First-principles data

crystal  case  functional  remark  result
single interstitial Ir atom in a-La$_2$O$_3$  mean over cells' lowest sites  r2SCAN meta-GGA  not checked against measurements; a learned potential made the glass  (3+/2+) charge transition level above the VBM 1.30 eV; (2+/1+) charge transition level above the VBM 1.78 eV
amorphous multicomponent oxide with In, Ga and Zn cations in a mole ratio of 3:2:1  O atom (bonded to 1 In, 1 Ga and 1 Zn; 2.65 Å from the defect) at interstitial H (charge -1; as H on metal; nearest metals In at 1.8 Å, Ga at 2.5 Å, Zn at 2.7 Å, In at 3.0 Å and Ga at 3.1 Å)  r2SCAN meta-GGA  such values missed their lab check; a learned potential made the glass; usually not the lowest form at this charge  ¹⁷O quadrupolar coupling constant C_Q 5.32 MHz; quadrupolar asymmetry 0.09